Simulation summary

Within r2SCAN+rVV10, the (010) Pb3S2Se surface (Immm) (12.0 Å thick layer) is found to have a calculated band gap of 1.52 eV. the cobalt copper germanide CoCuGe2 (Pmn21) was studied in DFT (PBE), where its density of states within about 0.4 eV of the Fermi level equals 0.435 states/eV per atom. GaAlS3 (C2/m) was studied in DFT (PBEsol) (remark: without LO-TO splitting), where its top optical phonon equals 479 cm⁻¹. Within r2SCAN+D3(BJ), a sheet of GaInSSe (R3m) (3 layers thick) is found to have a mean distance to the nearest neighbour of 2.491 Å, a height between the outermost atoms of 21.19 Å and a mean spacing of the layers of 8.112 Å. Neutral In(Sb) (next to 4 In) in As3Ga2In3Sb2 (Cm) (30-atom host supercell) was studied in HSEsol (remark: doubtful: the moment doesn't fit the electron count, so bands are partly filled on this k-mesh), where its calculated gap between filled and empty levels equals 0.000 eV, its net spin moment of the cell equals 1.492 μB and its largest spin moment on one atom equals 0.180 μB. Within DFT (PBE), the (010) face of TiW intermetallic (Cmmm) (9.1 Å thick layer) is found to have a mean distance to the nearest neighbour of 2.682 Å, a distance between the film's outermost nuclei of 6.851 Å and a shortest distance between two atoms of 2.619 Å. Within DFT (PBE), the rubidium copper telluride RbCuTe (P4/nmm) is found to have a calculated smallest direct gap of 0.552 eV. Sn substituting for Bi in a sheet of BiOBr (1 in 8) was studied in DFT (PBE) (remark: doubtful), where its electron affinity equals 6.11 eV. The (001) surface of TaNb4N5 (I4/m) (8.7 Å film) was studied in DFT (PBE) (remark: doubtful: it includes the strain energy of another functional's geometry), where its surface energy equals 1.08 J/m². The (100) face of Sn (tin) (Imma) (11.5 Å thick layer) was studied in DFT (PBE), where its calculated band gap equals 0.00 eV. In the lab, bulk Sn (α) shows a band gap of 0.0 eV (0 K, direct). Within PBE+D3, neutral v(P) (site 2 of 4) in aluminum gallium phosphide Al3GaP4 (Cm) (32-atom host supercell) is found to have a calculated widest gap near the Fermi level of 0.294 eV and a calculated gap between filled and empty levels of 0.000 eV. The (010) face of titanium tantalum niobium carbide TiTa3NbC5 (Imm2) (4.4 Å thick layer) was studied in DFT (PBE), where its surface energy equals 1.71 J/m². Within DFT (PBEsol), the (11-20) face of yttrium scandium gallium nitride Y2ScGaN4 (R3m) (6.6 Å thick layer) is found to have a surface energy of 1.88 J/m². Al(Ge) in phenacite-type germanium nitride (x_Al = 16.7%) was studied in DFT (PBEsol), where its lattice constant a equals 8.101 Å, its lattice constant c equals 3.078 Å, its mean distance from the doped site to its 4 nearest neighbours equals 1.850 Å and its change in volume per atom equals 0.780 %. Within DFT (PBE), the (10-10) wurtzite gallium nitride surface (11.0 Å thick layer) is found to have an ionization potential of 5.57 eV. Experimentally, GaN (P63mc) has an ionisation energy of 7.5 eV (p-type; sum of electron affinity and band gap). Within DFT (PBE), neutral Te(Zn) in STe3Zn4 (P-43m) (32-site supercell, all Δμ = 0 relative to the elemental phases) (remark: doubtful: it includes the strain energy of another functional's geometry) is found to have a defect formation energy of 2.96 eV. Within DFT (PBE), the (100) surface of YGaAlN3 (P21) (5.1 Å film) is found to have an electron affinity of 1.94 eV. Within WC, the (110) surface of Mg2Si (Fm-3m) (11.2 Å film) is found to have an ionization potential of 3.93 eV. The (11-20) face of magnesium cadmium telluride MgCdTe2 (P3m1) (4.5 Å thick layer) was studied in DFT-LDA, where its surface energy equals 0.34 J/m². Neutral v(Cs) in cesium niobium tungsten oxide CsNbWO6 (Imma) (36-atom host supercell) was studied in vdW-DF-cx, where its net spin moment of the cell equals 0.941 μB and its largest spin moment on one atom equals 0.142 μB. The (11-20) surface of Al2PAs (R3m) (13.8 Å film) was studied in hybrid DFT (HSE06), where its ionization potential equals 5.94 eV. Within DFT (PBE), the (10-10) face of Mn3Ir intermetallic (P63/mmc) (8.9 Å thick layer) (remark: doubtful) is found to have a density of states within about 0.2 eV of the Fermi level of 1.017 states/eV per atom. The (11-20) surface of AgAl (R-3m) (7.3 Å film) was studied in WC, where its work function equals 4.29 eV. Within PET-OMat-S (machine-learned potential), neutral v(S) in SSeSn (I41md) (24-site supercell, all Δμ = 0 relative to the elemental phases) is found to have a defect formation energy of 1.21 eV. Within r2SCAN+D4, the (11-20) HgSSeZn surface (P3m1) (8.1 Å thick layer) is found to have an ionization potential of 5.89 eV. Pb(Ga) in gallium scandium aluminum nitride Ga3ScAl2N6 (P31m) (x_Pb = 16.7%) was studied in DFT-LDA, where its net spin moment of the cell equals 0.916 μB and its largest spin moment on one atom equals 0.143 μB. the (11-20) AgInSSe surface (R3m) (3.8 Å thick layer) was studied in DFT (PBEsol), where its mean distance to the nearest neighbour equals 2.368 Å, its distance between the film's outermost nuclei equals 3.470 Å and its shortest distance between two atoms equals 2.302 Å. Within DFT (PBEsol), a neutral Hf-on-Zr antisite in HfZr2TiO8 (C222) (36-atom cell, from the pure elements) is found to have a defect formation energy of -0.16 eV. Neutral As(Ga) (site 2 of 2) in indium gallium aluminum arsenide InGa2AlAs4 (P3m1) (32-site supercell, all Δμ = 0 relative to the elemental phases) was studied in DFT (PBE) (remark: doubtful: it includes the strain energy of another functional's geometry), where its defect formation energy equals 1.77 eV. Within DFT (r2SCAN), MoSeTe (Pmn21) (remark: doubtful: it includes the strain energy of another functional's geometry) is found to have an energy of formation of -0.41 eV per atom. Within DFT (PBEsol), CN2Nb2W (Amm2) is found to have a volume of 10.6 Å³ per atom. Within PBE+D3(BJ), Cu2S2Se2W (P2) is found to have a hole mass (harmonic mean over directions) of 0.802 m_e, a shear modulus (Hill average) of 18.67 GPa and a Young's modulus (Hill average) of 46.22 GPa.